Calculated properties

| formula | system | functional | remark | isotropic ¹⁷⁷Hf hyperfine coupling a [MHz] | axial ¹⁷⁷Hf hyperfine coupling b (A∥ = a + 2b) [MHz] |
|---|---|---|---|---|---|
| baddeleyite-type HfO₂ | Sr-W pair (Sr(Hf)–W(Hf)), charge -1, spin 1/2, about C1 symmetry, nucleus: Hf with 7 O at 2.06 to 2.26 Å, 3.45 Å from the atom with the most spin | DD-PBE0 on HSE06 geometries | hardly checked against measurements for such a metal; the isotropic part lacks core polarization | 7.50 | -0.19 |